DFT results

With r²SCAN on r²SCAN+rVV10 geometries, we obtain for a surface N atom (bonded to 2 Si, and to F of the adsorbate; accepting an H bond from O; 1.4 Å below the adsorbate-free surface's top heavy atom) beside reacted F2 (split into HF (with H from the slab, with no bond to the surface) and F (on N)) on β-Si3N4(0001) with 6.0 OH and 6.0 NH per nm² (coverage 0.67 per nm²) (remark: the surface is metastable, as it has a lower form; other products may be lower) a Bader charge on N in the ground state of -1.23 e.
With r2SCAN, we obtain for P on N's site next to interstitial N in wurtzite GaN (P63mc) (charge -1) a net Bader charge of one nitrogen atom located 4.7 Å from the centre of the defect of -1.60 e.
With r²SCAN on r²SCAN+rVV10 geometries, we obtain for a surface N atom (bonded to 3 Al, and to Si of the adsorbate; 0.2 Å above the adsorbate-free surface's top heavy atom) beside reacted SiHMe3 (split into C2H7Si (on Al and N) and CH3 (on Al)) on pristine AlN (10-10) facet (coverage = 1.08/nm2) (remark: other products may be lower) a Bader charge on N in the ground state of -2.38 e and a QTAIM charge of N in the presence of the core hole, including the hole's charge of -1.77 e.
With r²SCAN on r²SCAN+rVV10 geometries, we obtain for a surface N atom (bonded to 2 H and Si; level with the surface's top heavy atom; one of 4 alike) of low-cristobalite SiO2(101) covered with NH2 at an areal density of 4.9 nm⁻² (remark: one of several forms of this termination; the surface is metastable, as it has a lower form) a Bader charge on N in the ground state of -1.66 e and a QTAIM charge of N in the presence of the core hole, including the hole's charge of -1.40 e.
Calculations on an N atom (bonded to 2 C, and to Ru of the surface) of intact adsorbed imidazole on Ru(0001)-p(2×2)-O (θ = 1/4, hcp sites) (coverage = 0.99/nm2) with r²SCAN on r²SCAN+rVV10 geometries yield a Bader charge on N in the ground state of -1.28 e, a QTAIM charge of N in the presence of the core hole, including the hole's charge of -1.18 e and an adsorbate's uptake of Bader electrons in response to core ionisation (overstates the charge transfer) of 0.55.
With r²SCAN on r²SCAN+rVV10 geometries, we obtain for an N atom (in C2H6N; bonded to 2 C, and to Ti of the surface) of the adsorbed product of the step SiMe3(NMe2) → SiMe3* + NMe2* on bare TiN(100) (coverage 0.86 per nm²) (remark: the product may have lower forms) a Bader charge on N in the ground state of -1.23 e.